[r2SCAN+D4] triclinic C₅H₂N₃Cl (space group P1): net magnetization = 0.00 Bohr magnetons per atom
[HSE06+D3] CdI2-type titanium(II) bromide: net magnetization = 0.00 Bohr magnetons per atom
[r2SCAN] double perovskite K₂NaGaF₆: net magnetization = 0.00 Bohr magnetons per atom
[r2SCAN] hexagonal plumbous bromide (PbBr₂) (space group P6̄2m): net magnetization = 0.00 Bohr magnetons per atom
[r2SCAN+rVV10] FrSrSb (space group P63/mmc): net magnetization = 0.00 Bohr magnetons per atom
[r2SCAN] orthorhombic YbMnGe (space group Pnma): net magnetization = 0.00 Bohr magnetons per atom
[r2SCAN+D4] triclinic C₁₀S₄Cl₄ (space group P1̄): net magnetization = 0.00 Bohr magnetons per atom
[PBE] EuTa2O6 (space group C2/m): net magnetization = 0.78 Bohr magnetons per atom
[r2SCAN] rhombohedral KLuHgTe₃ (space group R3m): net magnetization = 0.00 Bohr magnetons per atom
[r2SCAN+D4] monoclinic CuCd(OH)₄ (space group Pm): net magnetization = 0.00 Bohr magnetons per atom
[rev-vdW-DF2] SiHF3 (space group R3m): net magnetization = 0.00 Bohr magnetons per atom
[r2SCAN+rVV10] CaMnSi (space group P4/nmm): net magnetization = 0.00 Bohr magnetons per atom